Compound, Space group, System, Method, Result
rhombohedral Cu₂Ni₃, R3̄m, 8 GPa, r2SCAN+rVV10, total magnetic moment per atom 0.30 μ_B/atom
SrZrAs2O8, C2/m, -, MACE-MPA-0 (machine-learned potential), bulk elastic modulus 54 GPa
monoclinic Ba₂CdMgSe₆Zn₂, C2/m, -0.8% (010) biaxial strain, GGA-PBEsol, E_strain 0.656 meV per atom; mean in-plane stress σ∥ (positive = tensile) -0.528 GPa
CrB-type nickel monoboride, -, [010] axis strained uniaxially by -1.5%, GGA-PBEsol, density of states within about 0.2 eV of the Fermi energy 0.287 states/eV per atom; ⟨vF⟩ 4.442 10⁵ m/s; E_strain 2.151 meV per atom; longitudinal stress in uniaxial tension (+) or compression (−) -6.005 GPa